Formula & Space group & System & Method & Remark & Result \\
\hline
iron interstitial in amorphous HfO$_{2}$ & - & for q = 0, averaged over cells with only the lowest-energy site of each counted & DFT (r2SCAN) & this method missed its lab check; a learned potential made the glass; charge or spin leaves the guest in some cells & first-neighbour distance of the Fe atom 1.95 Å \\
BAs (boron arsenide) & F-43m & iron on the boron sublattice at the As-core 90° Shockley partial dislocation, Burgers vector 1/6⟨112⟩, line along ⟨110⟩, glide plane (111), core structure: glide set, with the double-period reconstruction, one defect per 13.5 Å of line & DFT (r2SCAN) & an electronic state is unsure & nearest-neighbour distance of Fe in the bulk, charge state -1 2.26 Å; q_Löwdin(Fe), bulk, defect charge -1 0.81 e; Hirshfeld magnetic moment of Fe in the bulk in charge state -1 3.03 μ_B \\